First-principles data

Crystal & Symmetry & Method & Result \\
\hline
Cs$_3$Ag$_2$CdCl$_9$ & P$\bar{3}$m1, no. 164 & r2SCAN+rVV10 & colour CIELAB (L*) 22; colour CIELAB (a*) 21; colour CIELAB (b*) 8; colour CIELAB (C*) 22 \\
Sc$_3$NiGe$_3$ & C2/m, no. 12 & DFT (r2SCAN) & resistivity times mean free path along worst axis 31.0 ×10⁻¹⁶ Ω m² \\
NiPd$_3$ & Cmcm, no. 63 & DFT (r2SCAN) & magnetisation 0.40 T; spin polarisation at Fermi level -80 % \\
Rb$_5$NaO$_2$Se & P4/mmm, no. 123 & r2SCAN+rVV10 & hole mass (in the ab plane) 2.5 m_e \\